DFT results

amorphous Al2O3 with 7.2 OH per nm², reaction O-H* + Hf(MeCp)2Me(OMe) → O-Hf(MeCp)2(OMe)* + CH4 (Hf(MeCp)2Me(OMe) = methoxo(methyl)bis(methylcyclopentadienyl)hafnium), 2.22 nm² cell, gas at 10 Pa; transition-state theory on rev-vdW-DF2//r2SCAN+rVV10 (remark: this method missed its lab check on sticking probabilities; includes a rearrangement of the surface; one patch of a glass that a learned potential made; the slab has a lower form); Ea(from adsorbed state, 250 °C) in the Arrhenius rate law: 0.50 eV; base-10 logarithm of the unimolecular rate constant from the adsorbed state in s⁻¹ at 250 °C: 8.4
pristine (100) surface of TiN, reaction [C2H5O]* + Mo(PhEt)2 → [C2H5O]Mo(PhEt)* + PhEt (Mo(PhEt)2 = bis(ethylbenzene)molybdenum) at a full inhibitor layer of ethanol (bound by EtOH → C2H5O* + ½ H2; 6.7 per nm²), less one molecule per cell,, cell footprint 1.78 nm², gas pressure set to 10 Pa; transition-state theory on r2SCAN+rVV10 (remark: not checked against measurements; an unconfirmed saddle; with estimated vibrations); Ea(from adsorbed state, 250 °C) in the Arrhenius rate law: 2.43 eV; log10 of the prefactor of the reaction from the adsorbed state in s⁻¹ at 250 °C: 12.8; base-10 logarithm of the unimolecular rate constant from the adsorbed state in s⁻¹ at 250 °C: -10.6; log10 of the reverse rate constant in s⁻¹ at 250 °C: 6.2; log10 γ (γ = reaction probability per collision) at 250 °C: -21.6
methylated amorphous SiO2 (a model of SiOCH), with 2.8 Si-CH3 and 1.4 OH per nm², reaction [C4H9O3P]H* + RuCp2 → [C4H9O3P]Ru(C5H5)* + CpH (RuCp2 = bis(cyclopentadienyl)ruthenium) at a full inhibitor layer of butylphosphonic acid (bound by BuPO3H2 + OH* → PC4H10O3* + H2O; 0.7 per nm²), 1.45 nm² cell, gas at 10 Pa; transition-state theory on ωB97M-V//r2SCAN+rVV10 (remark: not checked against measurements; one patch of a glass that a learned potential made; the slab may have a lower form; with estimated vibrations); Ea(from adsorbed state, 250 °C) in the Arrhenius rate law: 2.55 eV; base-10 logarithm of the unimolecular rate constant from the adsorbed state in s⁻¹ at 250 °C: -12.5; log10 of the reverse rate constant in s⁻¹ at 250 °C: 4.3; Ea for desorption of the gaseous product (Arrhenius, 250 °C): 0.90 eV; log10 k in s⁻¹ for the product desorption step at 250 °C: 9.9; log10 γ (γ = reaction probability per collision) at 250 °C: -22.0
clean (110) surface of tungsten, reaction Mo(PhEt)2 → C16H19Mo* + H* (by C-H scission; Mo(PhEt)2 = bis(ethylbenzene)molybdenum) at a full inhibitor layer of (dimethylamino)trimethylsilane (bound by SiMe3(NMe2) → SiC5H14N* + ½ H2; 2.0 per nm²), cell footprint 1.48 nm², gas pressure set to 10 Pa; transition-state theory on rev-vdW-DF2//r2SCAN+rVV10 (remark: not checked against measurements; an unconfirmed saddle; other bonds change too; the inhibitors move aside, over an unknown barrier; with estimated vibrations); Ea(from adsorbed state, 250 °C) in the Arrhenius rate law: 1.30 eV; base-10 logarithm of the unimolecular rate constant from the adsorbed state in s⁻¹ at 250 °C: -0.9; log10 of the reverse rate constant in s⁻¹ at 250 °C: 9.0
bare Ru(0001), reaction [C5H6O2]H* + Ta(NMe2)5 → [C5H6O2]Ta(NMe2)4* + HNMe2 (Ta(NMe2)5 = pentakis(dimethylamido)tantalum) at a full inhibitor layer of acetylacetone (enol) (bound by Hacac → C5H7O2* + ½ H2; 2.5 per nm²), less one molecule per cell,, 1.57 nm² cell, gas at 10 Pa; transition-state theory on rev-vdW-DF2//r2SCAN+rVV10 (remark: not checked against measurements; with estimated vibrations); Ea(from adsorbed state, 250 °C) in the Arrhenius rate law: 0.40 eV; base-10 logarithm of the unimolecular rate constant from the adsorbed state in s⁻¹ at 250 °C: 5.2; log10 of the reverse rate constant in s⁻¹ at 250 °C: 5.4; Ea for desorption of the gaseous product (Arrhenius, 250 °C): 0.81 eV; log10 k in s⁻¹ for the product desorption step at 250 °C: 9.3; log10 γ (γ = reaction probability per collision) at 250 °C: -6.6
non-crystalline Si3N4 with 4.3 surface NH2 and 4.3 surface NH per square nanometer, reaction N-H* + Hf(NO3)4 → N-Hf(NO3)3* + HNO3 at a full inhibitor layer of acetylacetone (enol) (bound by Hacac + NH2* → C5H7O2* + NH3; 3.4 per nm²), less one molecule per cell,, cell footprint 1.16 nm², gas pressure set to 10 Pa; transition-state theory on HSE06-D3(BJ)//r2SCAN+rVV10 (remark: not checked against measurements; from a constrained structure, not a true saddle; its edge-sharing tetrahedra may be unusually reactive; one patch of a glass that a learned potential made; the slab has a lower form; the true top may be higher; with estimated vibrations); Ea(from adsorbed state, 250 °C) in the Arrhenius rate law: 3.00 eV; base-10 logarithm of the unimolecular rate constant from the adsorbed state in s⁻¹ at 250 °C: -15.8; log10 γ (γ = reaction probability per collision) at 250 °C: -23.1
bare Mo(110), reaction [O]* + MoO2Cl2 → Cl* + [O]MoO2Cl* at a full inhibitor layer of butanoic acid (bound by nPrCOOH → C4H7O* + O* + ½ H2; 3.9 per nm²), 1.54 nm² cell, gas at 10 Pa; transition-state theory on optB88-vdW//r2SCAN+rVV10 (remark: not checked against measurements; with estimated vibrations); Ea(from adsorbed state, 400 °C) in the Arrhenius rate law: 0.68 eV; base-10 logarithm of the unimolecular rate constant from the adsorbed state in s⁻¹ at 400 °C: 8.1; log10 of the reverse rate constant in s⁻¹ at 400 °C: 5.4; log10 of the forward turnover frequency in s⁻¹ at 400 °C, neglecting the reverse reaction: 1.9
bare Co(0001), reaction Hf(NMe2)4 → C8H23HfN4* + H* (by C-H scission; Hf(NMe2)4 = tetrakis(dimethylamido)hafnium) at a full inhibitor layer of acetic acid (bound by AcOH → C2H3O2* + ½ H2; 6.8 per nm²), less one molecule per cell,, 1.47 nm² cell, gas at 10 Pa; transition-state theory on optB88-vdW//r2SCAN+rVV10 (remark: not checked against measurements; an unconfirmed saddle; with estimated vibrations); Ea(from adsorbed state, 250 °C) in the Arrhenius rate law: 1.49 eV; base-10 logarithm of the unimolecular rate constant from the adsorbed state in s⁻¹ at 250 °C: -4.5; log10 γ (γ = reaction probability per collision) at 250 °C: -15.1
OH-terminated amorphous HfO2 (6.7 OH nm⁻²), reaction O-H* + HfCl4 → O-HfCl3* + HCl at a full inhibitor layer of pyrrole (bound by pyrrole + OH* → C4H4N* + H2O; 3.3 per nm²), less one molecule per cell,, cell footprint 1.19 nm², gas pressure set to 10 Pa; transition-state theory on ωB97M-V//r2SCAN+rVV10 (remark: not checked against measurements; one patch of a glass that a learned potential made; with estimated vibrations); Ea(from adsorbed state, 250 °C) in the Arrhenius rate law: 1.59 eV; base-10 logarithm of the unimolecular rate constant from the adsorbed state in s⁻¹ at 250 °C: -2.2; log10 of the reverse rate constant in s⁻¹ at 250 °C: 10.4; log10 γ (γ = reaction probability per collision) at 250 °C: 0.0
OH-terminated amorphous TiO2 (4.1 OH nm⁻²), reaction O-H* + TiCl4 → O-TiCl3* + HCl at a full inhibitor layer of aniline (bound by aniline + OH* → C6H6N* + H2O; 2.7 per nm²), cell footprint 1.46 nm², gas pressure set to 10 Pa; transition-state theory on rev-vdW-DF2//r2SCAN+rVV10 (remark: not checked against measurements; one patch of a glass that a learned potential made; with estimated vibrations); Ea(from adsorbed state, 250 °C) in the Arrhenius rate law: 0.73 eV; base-10 logarithm of the unimolecular rate constant from the adsorbed state in s⁻¹ at 250 °C: 6.0; log10 γ (γ = reaction probability per collision) at 250 °C: 0.0
clean (111) surface of copper, reaction HfCp(NMe2)3 → C11H22HfN3* + H* (by C-H scission; HfCp(NMe2)3 = (cyclopentadienyl)tris(dimethylamido)hafnium) at a full inhibitor layer of pyridine (bound by pyridine → C5H4N* + ½ H2; 4.7 per nm²), cell footprint 1.48 nm², gas pressure set to 10 Pa; transition-state theory on optB88-vdW//r2SCAN+rVV10 (remark: not checked against measurements; the inhibitors move aside, over an unknown barrier; with estimated vibrations); Ea(from adsorbed state, 250 °C) in the Arrhenius rate law: 2.63 eV; base-10 logarithm of the unimolecular rate constant from the adsorbed state in s⁻¹ at 250 °C: -12.6; log10 γ (γ = reaction probability per collision) at 250 °C: -24.9
OH-terminated amorphous InGaZnO4 (6.9 OH nm⁻²), reaction OH* + aniline → NHPh* + H2O, cell footprint 1.16 nm², gas pressure set to 10 Pa; transition-state theory on HSE06-D3(BJ)//r2SCAN+rVV10 (remark: r2SCAN+rVV10 missed its lab check on sticking probabilities; one patch of a glass that a learned potential made; the slab has a lower form); Ea(from adsorbed state, 250 °C) in the Arrhenius rate law: 0.66 eV; base-10 logarithm of the unimolecular rate constant from the adsorbed state in s⁻¹ at 250 °C: 6.9; log10 of the reverse rate constant in s⁻¹ at 250 °C: 10.5; log10 γ (γ = reaction probability per collision) at 250 °C: -2.6